According to r2SCAN, Rh3Cu (space group P4/nmm) has a density of 11.70 g/cm³, an energy relative to the most stable decomposition products of 16 meV per atom, an atomisation energy per atom of 5.04 eV per atom and a DOS at the Fermi level of 0.97 per eV per atom.
At the r2SCAN+rVV10 level, Li2Cu8Sn3 (space group P-3m1) shows a density of 7.82 g/cm³, an atomisation energy per atom of 3.65 eV per atom and a DOS at the Fermi level of 0.259 per eV per atom.
According to r2SCAN+rVV10, Ni2Sr6AsCl5 (space group I4/mmm) has a density of 3.52 g/cm³, an energy relative to the most stable decomposition products of 364 meV per atom and an atomisation energy per atom of 3.68 eV per atom.
At the r2SCAN level, the Ca-Ni-Rh compound CaNi2Rh3 (space group P6/mmm) shows a density of 8.34 g/cm³, an energy relative to the most stable decomposition products of 96 meV per atom, an atomisation energy per atom of 4.75 eV per atom and a DOS at the Fermi level of 1.04 per eV per atom.
At the PBEsol level, Mg2V5B12 (magnesium vanadium boride) (space group R-3m) shows a density of 4.40 g/cm³, an energy relative to the most stable decomposition products of 22 meV per atom and a DOS at the Fermi level of 0.37 per eV per atom.
At the r2SCAN+rVV10 level, Ba5Sb3 (space group P63/mcm) shows a density of 5.15 g/cm³, an energy relative to the most stable decomposition products of -38 meV per atom and an atomisation energy per atom of 3.70 eV per atom. As measured, it has a density of 5.25 g/cm³ (Mn5Si3 type, X-ray diffraction).
According to r2SCAN+U, MgHfO3 (space group R3c) has a density of 7.33 g/cm³ and an energy relative to the most stable decomposition products of 32 meV per atom.
According to r2SCAN+D4, TiNbTe4 (titanium niobium telluride) (space group Cmcm) has a density of 6.51 g/cm³, an energy relative to the most stable decomposition products of 45 meV per atom and a DOS at the Fermi level of 0.38 per eV per atom.
At the r2SCAN level, FrMgSb (francium magnesium antimonide) (space group Pnma) shows a density of 4.49 g/cm³ and an energy relative to the most stable decomposition products of 114 meV per atom.
According to r2SCAN, HfZr2C2 (hafnium zirconium carbide) (space group C2/c) has a density of 8.26 g/cm³, an energy relative to the most stable decomposition products of 54 meV per atom, an atomisation energy per atom of 7.44 eV per atom and a DOS at the Fermi level of 0.45 per eV per atom.
At the PBE0 level, BiCa16Si7O31F (space group Cm) shows a density of 3.31 g/cm³ and an energy relative to the most stable decomposition products of 23 meV per atom.
At the r2SCAN level, Ba2PtO2 (barium platinum oxide) (space group I4/mmm) shows a density of 8.20 g/cm³, an energy relative to the most stable decomposition products of 29 meV per atom and an atomisation energy per atom of 5.27 eV per atom.
According to r2SCAN, Pb2O3 (lead oxide) (space group P2_1/c) has a density of 9.82 g/cm³, an energy relative to the most stable decomposition products of 9 meV per atom and an atomisation energy per atom of 3.93 eV per atom. Experiment gives Pb2O3 (P21/c) a density of 10.05 g/cm³ (298 K).
At the r2SCAN level, NaAgTa2O6 (space group C2/m) shows a density of 6.86 g/cm³, an energy relative to the most stable decomposition products of 28 meV per atom and an atomisation energy per atom of 6.23 eV per atom.
According to BEEF-vdW, PtSnTe (space group Pbca) has a density of 9.77 g/cm³, an energy relative to the most stable decomposition products of -49 meV per atom and a DOS at the Fermi level of 0.14 per eV per atom.
According to r2SCAN+rVV10, PbIn2O4 (lead indium oxide) (space group Pnma) has a density of 8.84 g/cm³, an energy relative to the most stable decomposition products of 36 meV per atom and an atomisation energy per atom of 4.52 eV per atom.